{"compound": "Pd2Si", "space_group": "P-62m", "system": "averaged over orientations, single crystal with fully diffuse surfaces", "method": "RPBE + a Boltzmann size-effect model", "remark": "not checked against measurements; its bulk resistivity comes from a calculation that missed its lab check; the phonons aren't converged", "ρ(295 K) of a square wire, w = h = 5 nm [uOhm cm]": 63.1, "ρ(295 K) of a square wire, w = h = 10 nm [uOhm cm]": 43.5, "ρ(295 K) of a square wire, w = h = 20 nm [uOhm cm]": 33.7, "ρ(295 K) of a square wire, w = h = 50 nm [uOhm cm]": 28.1}
{"compound": "AgPPd₅", "space_group": "P4/mmm", "system": "(111) top surface, current in that plane and perpendicular to [1-10], single crystal with fully diffuse surfaces", "method": "r²SCAN + a Boltzmann size-effect model", "remark": "not checked against measurements; its bulk resistivity comes from a calculation that missed its lab check", "ρ(295 K) of a square wire, w = h = 5 nm [uOhm cm]": 37.5, "ρ(295 K) of a square wire, w = h = 10 nm [uOhm cm]": 24.0, "ρ(295 K) of a square wire, w = h = 20 nm [uOhm cm]": 17.1}
{"compound": "PdAl", "space_group": "P213", "system": "averaged over orientations, single crystal with fully diffuse surfaces", "method": "r²SCAN+SOC + a Boltzmann size-effect model", "remark": "not checked against measurements; its bulk resistivity comes from a calculation that missed its lab check; leaves out conduction by topological surface states", "ρ(295 K) of a square wire, w = h = 5 nm [uOhm cm]": 50.2, "ρ(295 K) of a square wire, w = h = 10 nm [uOhm cm]": 31.8, "ρ(295 K) of a square wire, w = h = 20 nm [uOhm cm]": 22.4, "ρ(295 K) of a square wire, w = h = 50 nm [uOhm cm]": 16.8}
{"compound": "YCo2Si2", "space_group": "I4/mmm", "system": "(001) top surface, current along [100], single crystal with fully diffuse surfaces", "method": "r²SCAN + a Boltzmann size-effect model", "remark": "not checked against measurements; its bulk resistivity comes from a calculation that missed its lab check", "ρ(295 K) of a square wire, w = h = 5 nm [uOhm cm]": 54.3, "ρ(295 K) of a square wire, w = h = 10 nm [uOhm cm]": 35.9, "ρ(295 K) of a square wire, w = h = 20 nm [uOhm cm]": 26.0}
{"compound": "L12 Cu₃Pt", "system": "(110) top surface, current in that plane and perpendicular to [001], single crystal with fully diffuse surfaces", "method": "r²SCAN + a Boltzmann size-effect model", "remark": "not checked against measurements; its bulk resistivity comes from a calculation that missed its lab check", "ρ(295 K) of a square wire, w = h = 5 nm [uOhm cm]": 21.9, "ρ(295 K) of a square wire, w = h = 10 nm [uOhm cm]": 12.5, "ρ(295 K) of a square wire, w = h = 20 nm [uOhm cm]": 7.79}
{"compound": "MgAl2", "space_group": "I41/amd", "system": "(001) top surface, current in that plane and perpendicular to [100], single crystal with fully diffuse surfaces", "method": "r²SCAN + a Boltzmann size-effect model", "remark": "not checked against measurements; its bulk resistivity comes from a calculation that missed its lab check", "ρ(295 K) of a square wire, w = h = 5 nm [uOhm cm]": 18.7, "ρ(295 K) of a square wire, w = h = 10 nm [uOhm cm]": 12.0, "ρ(295 K) of a square wire, w = h = 20 nm [uOhm cm]": 8.61}
{"compound": "CaCo₂Si₂", "space_group": "I4/mmm", "system": "averaged over orientations, single crystal with fully diffuse surfaces", "method": "PBEsol + a Boltzmann size-effect model", "remark": "not checked against measurements; its bulk resistivity comes from a calculation that missed its lab check", "ρ(295 K) of a square wire, w = h = 5 nm [uOhm cm]": 42.3, "ρ(295 K) of a square wire, w = h = 10 nm [uOhm cm]": 27.1, "ρ(295 K) of a square wire, w = h = 20 nm [uOhm cm]": 19.4, "ρ(295 K) of a square wire, w = h = 50 nm [uOhm cm]": 14.8}
{"compound": "CrB-type ScSi", "system": "(100) top surface, current along [001], single crystal with fully diffuse surfaces", "method": "r²SCAN + a Boltzmann size-effect model", "remark": "not checked against measurements; its bulk resistivity comes from a calculation that missed its lab check", "ρ(295 K) of a square wire, w = h = 5 nm [uOhm cm]": 16.3, "ρ(295 K) of a square wire, w = h = 10 nm [uOhm cm]": 12.5, "ρ(295 K) of a square wire, w = h = 20 nm [uOhm cm]": 10.6}
{"compound": "tetragonal YC2", "space_group": "I4/mmm", "system": "(100) top surface, current in that plane and perpendicular to [010], single crystal with fully diffuse surfaces", "method": "r²SCAN + a Boltzmann size-effect model", "remark": "not checked against measurements; its bulk resistivity comes from a calculation that missed its lab check", "ρ(295 K) of a square wire, w = h = 5 nm [uOhm cm]": 22.4, "ρ(295 K) of a square wire, w = h = 10 nm [uOhm cm]": 16.0, "ρ(295 K) of a square wire, w = h = 20 nm [uOhm cm]": 12.9}
{"compound": "MgCu2", "space_group": "Fd-3m", "system": "averaged over orientations, single crystal with fully diffuse surfaces", "method": "r²SCAN + a Boltzmann size-effect model", "remark": "not checked against measurements; its bulk resistivity comes from a calculation that missed its lab check", "ρ(295 K) of a square wire, w = h = 5 nm [uOhm cm]": 20.5, "ρ(295 K) of a square wire, w = h = 10 nm [uOhm cm]": 12.5, "ρ(295 K) of a square wire, w = h = 20 nm [uOhm cm]": 8.45, "ρ(295 K) of a square wire, w = h = 50 nm [uOhm cm]": 5.97}
{"compound": "CSnTi₂ MAX phase", "system": "(10-10) top surface, current in that plane and perpendicular to [-12-10], single crystal with fully diffuse surfaces", "method": "r²SCAN + a Boltzmann size-effect model", "remark": "not checked against measurements; its bulk resistivity comes from a calculation that missed its lab check", "ρ(295 K) of a square wire, w = h = 5 nm [uOhm cm]": 52.8, "ρ(295 K) of a square wire, w = h = 10 nm [uOhm cm]": 41.8, "ρ(295 K) of a square wire, w = h = 20 nm [uOhm cm]": 35.2}
{"compound": "GaLi₂Pd", "space_group": "F4̄3m", "system": "(001) top surface, current in that plane and perpendicular to [110], single crystal with fully diffuse surfaces", "method": "r²SCAN + a Boltzmann size-effect model", "remark": "not checked against measurements; its bulk resistivity comes from a calculation that missed its lab check", "ρ(295 K) of a square wire, w = h = 5 nm [uOhm cm]": 24.9, "ρ(295 K) of a square wire, w = h = 10 nm [uOhm cm]": 16.5, "ρ(295 K) of a square wire, w = h = 20 nm [uOhm cm]": 12.4}
{"compound": "Cu₂Sc", "space_group": "I4/mmm", "system": "(110) top surface, current in that plane and perpendicular to [1-10], single crystal with fully diffuse surfaces", "method": "r²SCAN + a Boltzmann size-effect model", "remark": "not checked against measurements; its bulk resistivity comes from a calculation that missed its lab check", "ρ(295 K) of a square wire, w = h = 5 nm [uOhm cm]": 46.2, "ρ(295 K) of a square wire, w = h = 10 nm [uOhm cm]": 30.8, "ρ(295 K) of a square wire, w = h = 20 nm [uOhm cm]": 22.6}
{"compound": "D022 Al₃Hf", "space_group": "I4/mmm", "system": "(110) top surface, current along [1-11], single crystal with fully diffuse surfaces, D022 structure", "method": "r²SCAN + a Boltzmann size-effect model", "remark": "not checked against measurements; its bulk resistivity comes from a calculation that missed its lab check", "ρ(295 K) of a square wire, w = h = 5 nm [uOhm cm]": 40.2, "ρ(295 K) of a square wire, w = h = 10 nm [uOhm cm]": 24.8, "ρ(295 K) of a square wire, w = h = 20 nm [uOhm cm]": 17.0}
{"compound": "CuNi₂Ti", "space_group": "Pmmn", "system": "(001) top surface, current along [100], single crystal with fully diffuse surfaces, with the a axis shorter than b", "method": "r²SCAN + a Boltzmann size-effect model", "remark": "not checked against measurements; its bulk resistivity comes from a calculation that missed its lab check", "ρ(295 K) of a square wire, w = h = 5 nm [uOhm cm]": 29.4, "ρ(295 K) of a square wire, w = h = 10 nm [uOhm cm]": 19.4, "ρ(295 K) of a square wire, w = h = 20 nm [uOhm cm]": 14.5}
{"compound": "Al₂Pt₃Sr", "space_group": "P6/mmm", "system": "(11-20) top surface, current along [0001], single crystal with fully diffuse surfaces", "method": "PBEsol + a Boltzmann size-effect model", "remark": "not checked against measurements; its bulk resistivity comes from a calculation that missed its lab check; the lattice has imaginary phonons at 295 K in one or more functionals", "ρ(295 K) of a square wire, w = h = 5 nm [uOhm cm]": 11.0, "ρ(295 K) of a square wire, w = h = 10 nm [uOhm cm]": 7.99, "ρ(295 K) of a square wire, w = h = 20 nm [uOhm cm]": 6.50}
{"compound": "D88 Si₃Ti₅", "system": "averaged over orientations, single crystal with fully diffuse surfaces", "method": "r²SCAN + a Boltzmann size-effect model", "remark": "not checked against measurements; its bulk resistivity comes from a calculation that missed its lab check", "ρ(295 K) of a square wire, w = h = 5 nm [uOhm cm]": 96.3, "ρ(295 K) of a square wire, w = h = 10 nm [uOhm cm]": 72.3, "ρ(295 K) of a square wire, w = h = 20 nm [uOhm cm]": 60.8, "ρ(295 K) of a square wire, w = h = 50 nm [uOhm cm]": 54.4}
{"compound": "AgLi₂Sn", "space_group": "F4̄3m", "system": "averaged over orientations, single crystal with fully diffuse surfaces", "method": "r²SCAN + a Boltzmann size-effect model", "remark": "not checked against measurements; its bulk resistivity comes from a calculation that missed its lab check", "ρ(295 K) of a square wire, w = h = 5 nm [uOhm cm]": 32.6, "ρ(295 K) of a square wire, w = h = 10 nm [uOhm cm]": 20.7, "ρ(295 K) of a square wire, w = h = 20 nm [uOhm cm]": 14.7, "ρ(295 K) of a square wire, w = h = 50 nm [uOhm cm]": 11.1}
{"compound": "Co₂HfSi₂", "space_group": "I4/mmm", "system": "averaged over orientations, single crystal with fully diffuse surfaces", "method": "PBEsol + a Boltzmann size-effect model", "remark": "not checked against measurements; its bulk resistivity comes from a calculation that missed its lab check", "ρ(295 K) of a square wire, w = h = 5 nm [uOhm cm]": 42.5, "ρ(295 K) of a square wire, w = h = 10 nm [uOhm cm]": 28.6, "ρ(295 K) of a square wire, w = h = 20 nm [uOhm cm]": 21.4, "ρ(295 K) of a square wire, w = h = 50 nm [uOhm cm]": 17.2}
{"compound": "Heusler AlCu₂Hf", "system": "(001) top surface, current in that plane and perpendicular to [110], single crystal with fully diffuse surfaces", "method": "r²SCAN + a Boltzmann size-effect model", "remark": "not checked against measurements; its bulk resistivity comes from a calculation that missed its lab check", "ρ(295 K) of a square wire, w = h = 5 nm [uOhm cm]": 39.0, "ρ(295 K) of a square wire, w = h = 10 nm [uOhm cm]": 25.1, "ρ(295 K) of a square wire, w = h = 20 nm [uOhm cm]": 18.5}
{"compound": "B₃Nb₂", "space_group": "Cmcm", "system": "averaged over orientations, single crystal with fully diffuse surfaces", "method": "r²SCAN+SOC + a Boltzmann size-effect model", "remark": "not checked against measurements; its bulk resistivity comes from a calculation that missed its lab check", "ρ(295 K) of a square wire, w = h = 5 nm [uOhm cm]": 35.5, "ρ(295 K) of a square wire, w = h = 10 nm [uOhm cm]": 23.8, "ρ(295 K) of a square wire, w = h = 20 nm [uOhm cm]": 18.0, "ρ(295 K) of a square wire, w = h = 50 nm [uOhm cm]": 14.6}
{"compound": "L12 Pt3Ag", "space_group": "Pm-3m", "system": "(110) top surface, current in that plane and perpendicular to [001], single crystal with fully diffuse surfaces", "method": "r²SCAN + a Boltzmann size-effect model", "remark": "not checked against measurements; its bulk resistivity comes from a calculation that missed its lab check", "ρ(295 K) of a square wire, w = h = 5 nm [uOhm cm]": 20.2, "ρ(295 K) of a square wire, w = h = 10 nm [uOhm cm]": 15.3, "ρ(295 K) of a square wire, w = h = 20 nm [uOhm cm]": 12.4}
{"compound": "PdBi", "space_group": "P63/mmc", "system": "(11-20) top surface, current in that plane and perpendicular to [0001], single crystal with fully diffuse surfaces", "method": "r²SCAN + a Boltzmann size-effect model", "remark": "not checked against measurements; its bulk resistivity comes from a calculation that missed its lab check", "ρ(295 K) of a square wire, w = h = 5 nm [uOhm cm]": 31.8, "ρ(295 K) of a square wire, w = h = 10 nm [uOhm cm]": 21.1, "ρ(295 K) of a square wire, w = h = 20 nm [uOhm cm]": 15.6}
{"compound": "D022 Al3Ti", "space_group": "I4/mmm", "system": "(101) top surface, current in that plane and perpendicular to [010], single crystal with fully diffuse surfaces, D022 structure", "method": "r²SCAN + a Boltzmann size-effect model", "remark": "not checked against measurements; its bulk resistivity comes from a calculation that missed its lab check", "ρ(295 K) of a square wire, w = h = 5 nm [uOhm cm]": 39.8, "ρ(295 K) of a square wire, w = h = 10 nm [uOhm cm]": 24.7, "ρ(295 K) of a square wire, w = h = 20 nm [uOhm cm]": 17.1}